DFT results

Compound & Symmetry & Theory & Shear modulus [GPa] & Young's modulus [GPa] \\
\hline
BiScO3 & R-3 & r²SCAN & 28 & 67 \\